Calculations on CdHgZn2Se4 (Amm2) with Stillinger-Weber (force field) (remark: without LO-TO splitting) yield a highest phonon wavenumber at q = 0 (without LO–TO splitting) of 312 cm⁻¹.
With PBEsol, we obtain for NbMo7 (Cmmm) (remark: without LO-TO splitting) a highest phonon wavenumber at q = 0 (without LO–TO splitting) of 273 cm⁻¹.